First-principles data

amorphous ternary oxide containing gallium and zinc in a mole ratio of 2 to 1, hydroxyl's O at an O vacancy holding two H (charge +2); r2SCAN ΔSCF (remark: a learned potential made the glass; some sites include a lasting rearrangement of the glass); scatter (1σ) of the core-level O 1s binding-energy shift (over 8 sites) 0.48 eV
glassy InGaZnO$_{4}$, O atom (of those within 4 Å) whose 1s level changes most at an O vacancy holding one H (charge -1; with two electrons trapped on metals); HSE06 ΔSCF on r2SCAN geometries (remark: not checked against measurements; a learned potential made the glass; most sites may ionize in a larger cell; some sites aren't minima in HSE06; some sites include a lasting rearrangement of the glass; most sites are probably less stable than at charge +1); scatter (1σ) of the core-level O 1s binding-energy shift (over 66 sites) 0.49 eV